Calculated properties

When MgB2Si2 (P21/c) is calculated with rSCAN, the density of electronic states g(E) within roughly 0.4 eV on either side of the Fermi level is 0.225 states/eV per atom. We ran rVV10 on a C-for-N substitution (site 2 of 3) in rhombohedral AlB<sub>6</sub>N<sub>7</sub> (R3) (substitution level 1/28) and found that its substitution energy is 4.14 eV. We ran DFT-LDA on orthorhombic Mg<sub>3</sub>NP (Pnma) and found that its electron effective mass is 0.27 m₀. We ran PET-OMat-S (machine-learned potential) on orthorhombic VNbS<sub>4</sub> (Cmmm) and found that its formation energy per atom is -0.80 eV atom⁻¹. We ran PW91 on a (100)-oriented orthorhombic La<sub>3</sub>Sn<sub>7</sub> surface (Cmmm) (6.8 Å thick film) and found that its calculated energy band gap is 0.00 eV. When a neutral N-on-Ga antisite in wurtzite gallium nitride (P6<sub>3</sub>mc) (36-atom supercell) is calculated with HSE06@PBE, the calculated largest energy gap near the Fermi level is 2.002 eV and the calculated occupied-unoccupied gap is 2.002 eV. Experiment gives undoped GaN (P63mc) a band gap of 3.5 eV (bulk). We ran GGA-PBEsol on In4Al4AsP3Bi4 (Imm2) and found that its mean interatomic distance between phosphorus and its 4 nearest neighbouring atoms is 2.525 Å. When a sheet of GaSe is calculated with HSE06+D3(BJ), the calculated largest energy gap near the Fermi level is 3.032 eV and the calculated occupied-unoccupied gap is 3.032 eV. When a neutral vacant O site (site 2 of 2) in rhombohedral Na<sub>2</sub>TaNbO<sub>6</sub> (R3) (40-atom supercell, elemental reference states) is calculated with GGA-PBE, the formation energy is 5.72 eV. We ran PBE+D3(BJ) on a neutral vacant Pb site in tetragonal lead tetrafluoride (I4/mmm) (25-atom supercell) and found that its calculated largest energy gap near the Fermi level is 0.919 eV and its calculated occupied-unoccupied gap is 0.919 eV. When a neutral vacant Li site (next to 12 Li) in hexagonal Li<sub>4</sub>Sr (P6<sub>3</sub>/mmc) (30-atom supercell) is calculated with vdW-DF, the density of electronic states g(E) within roughly 0.4 eV on either side of the Fermi level is 0.620 states/eV per atom. When a 2D sheet of Mo<sub>2</sub>SeS<sub>3</sub> is calculated with DFT-LDA (remark: doubtful), the EA is 4.03 eV. We ran GGA-PBE on HfTa2W3C6 (Pm) and found that its volume is 10.9 Å^3/atom. When cubic Si<sub>5</sub>Ge<sub>3</sub> (P-43m) is calculated with PET-OMAD-S (machine-learned potential), the bulk modulus K is 80 GPa. When monoclinic CdBiS<sub>2</sub>I (C2/m) is calculated with r2SCAN meta-GGA, the mean interatomic distance between iodine and its 2 nearest neighbouring atoms is 2.910 Å. We ran PET-MAD-S 1.6 (machine-learned potential) on a neutral vacant Si site (site 8 of 8) in monoclinic Si<sub>4</sub>C (Cm) (30-atom simulation cell, Si-rich chemical potentials) and found that its formation energy is 1.64 eV. We ran r2SCAN meta-GGA on a 2D sheet of monoclinic TiSnS<sub>2</sub>Se<sub>2</sub> (C2/m) (2 layers thick) and found that its density of electronic states g(E) within roughly 0.2 eV on either side of the Fermi level is 0.190 states/eV per atom. We ran GGA-PBEsol on a neutral Sn-on-Te antisite in rhombohedral tin telluride (R-3m) (biaxial ε<sub>∥</sub> = +0.75% on (0001), 32 atoms/cell) and found that its mean outward displacement of first-shell atoms from the defect site is -0.090 Å and its maximum host-atom displacement Δr<sub>max</sub> is 0.090 Å. When a S-for-N substitution in orthorhombic Hf<sub>4</sub>C<sub>3</sub>N (Cmmm) (substitution level 1/4) is calculated with GGA-PBEsol, the density of electronic states g(E) within roughly 0.4 eV on either side of the Fermi level is 0.200 states/eV per atom. When a Co-for-Al substitution in tetragonal ScGa<sub>2</sub>AlN<sub>4</sub> (P-42m) (substitution level 1/4) is calculated with GGA-PBE, the total spin moment per cell is 4 μ_B and the largest atomic spin magnetic moment is 2.420 μ_B. When a neutral vacant Ge site (next to 2 Ge and 2 Si) in triclinic Si<sub>4</sub>Ge<sub>3</sub>Sn (P1) (32-atom supercell) is calculated with GGA-PBE (remark: doubtful: a label or description may not fit the structure that was computed), the calculated occupied-unoccupied gap is 0.000 eV. We ran GGA-PBEsol on CoNiZr2O6 (R3) and found that its D<sub>calc</sub> is 5.886 g/cm3, its mean nearest-neighbour distance is 2.031 Å, its a is 5.307 Å, its c-axis lattice parameter is 13.74 Å and its mean interatomic distance between zirconium and its 6 nearest neighbouring atoms is 2.105 Å. We ran GGA-PBEsol on a (111)-oriented AuCu3-type ScIn<sub>3</sub> surface (10.3 Å thick film) and found that its mean nearest-neighbour distance is 3.061 Å, its slab thickness between the outermost nuclei is 8.117 Å and its minimum distance between any two atoms is 3.012 Å. When a neutral vacant Mn site in hexagonal manganese diboride (P6/mmm) (24-atom simulation cell, B-rich chemical potentials) is calculated with r2SCAN meta-GGA (remark: not the ground state; doubtful: it includes the strain energy of another functional's geometry), the formation energy is 0.25 eV.